DFT results

In2CaBa2As4 (C2/m, monoclinic) / r2SCAN+rVV10 / centre of gravity of the occupied As 4s states with respect to the top of the valence band -10.22 eV / electron occupation of the 4p subshell per arsenic atom 4.3 / centre of gravity of the occupied As 4p states with respect to the top of the valence band -2.14 eV
C30H24Cl2CuN4O2 (P-1, triclinic) / r2SCAN+rVV10 shifted to the HSE06 gap / calculated E_onset − E_g 0.60 eV / optical absorption edge at 10 μm⁻¹ (direct transitions only) 3.39 eV / α_direct at λ = 589 nm 0.00 per μm / limiting efficiency of a 0.5-micrometre-thick solar cell based on the direct absorption spectrum 4.7 %
ThLiCsSe3 (Cmcm, orthorhombic) / DFT-HSE06 / calculated bandgap energy 3.17 eV
Ga7Mn5Zr (Imm2, orthorhombic) / DFT-r2SCAN / magnetization M 0.00 μB per atom
InAuAg (I4mm, tetragonal) / DFT-r2SCAN / shear modulus of elasticity 14.3 GPa / Young's modulus (Y) 40.8 GPa / Poisson's ratio (μ) 0.42 / crystallographic density D_x 12.1 g/cm3 / bulk modulus (K) 84.7 GPa / universal elastic anisotropy (A_U) 5.7
SnCu2TlCl8 (P-1, triclinic) / r2SCAN+rVV10 / magnetization M 0.00 μB per atom
Al2ZnAu7 (I4/mmm, tetragonal) / DFT-r2SCAN / shear modulus of elasticity 21.6 GPa / Young's modulus (Y) 61.2 GPa / Poisson's ratio (μ) 0.42 / crystallographic density D_x 14 g/cm3 / bulk modulus (K) 126 GPa / universal elastic anisotropy (A_U) 3.7
Ni6AlGe (P4/mmm) / DFT-r2SCAN / C_abs/V of a small sphere in water (400–700 nm) 17 μm²/μm³ / C_abs/V of a small sphere in water (700–1350 nm) 2.7 μm²/μm³
SnY4Te2S (Imma, orthorhombic) / r2SCAN+rVV10 / imaginary part of the interband dielectric function at 0.5 eV 14 / imaginary part of the interband dielectric function at 0.75 eV 11 / imaginary part of the interband dielectric function at 1 eV 11 / imaginary part of the interband dielectric function at 1.25 eV 9.9 / imaginary part of the interband dielectric function at 1.5 eV 8.6 / imaginary part of the interband dielectric function at 2 eV 8.3
UInTl2I6 (R3, rhombohedral) / DFT-HSE06 / calculated minimum direct energy gap 2.80 eV
Ga(IO3)3 (P63) / DFT-r2SCAN / in-plane (ab) hole effective mass 21 m_0 / c-axis hole effective mass 6.1 m_0
InMnCu2S4 (I-42m, tetragonal) / DFT-r2SCAN / density of states at the Fermi level 0.40 per eV per atom
Ga3FeLa (Pm-3m, cubic) / DFT-r2SCAN (remark: metallic, and in good metals electrons carry most of the heat) / Pugh's ratio B/G 1.61 / P-wave velocity V_P 4.56 km/s / shear wave velocity 2.66 km/s / average elastic wave velocity v_m 2.95 km/s / Debye characteristic temperature 325 K / glass limit of κ_lat 0.75 W/m·K
AuNb4C3 (P63/mmc, hexagonal) / DFT-r2SCAN / NN Nb–C separation 2.16 Å / NN Nb–Au separation 2.93 Å
Zn2Rh4MnHf (P4/mmm, tetragonal) / DFT-r2SCAN / ΔH_f -0.70 eV atom⁻¹
Y3Cu4Zn4 (Immm) / DFT-r2SCAN / density of states at the Fermi level 0.74 per eV per atom